Computed values

compound  system  theory  remark  isotropic hyperfine constant a(²⁹Si) [MHz]  b(²⁹Si) (A∥ = a + 2b) [MHz]
diamond cubic silicon  Fe_Si center, charge -1, spin 5/2, about Td symmetry, nucleus: Si with 4 Si at 2.35 to 2.36 Å, 5.94 Å from the atom with the most spin, mean of 12 alike  DD-PBE0 on HSE06 geometries  the isotropic part lacks core polarization  -3.51  -0.57
4H-silicon carbide  Oᵢ-F_C associate, 4H polytype, charge 0, spin 1/2, on the quasi-cubic site of C, about Cs symmetry, nucleus: Si with 4 C at 1.88 to 1.89 Å, 2.91 Å from the atom with the most spin, mean of 2 alike  PBEsol on HSE06 geometries  probably depends on the cell's size; the isotropic part lacks core polarization  -14.7  -0.19